Task: estimate the LDA result for Mg2ZnO3 (P-3m1, no. 164) (+3% isotropic strain within the (0001) plane).
Answer: average volume per atom 10 Å3/atom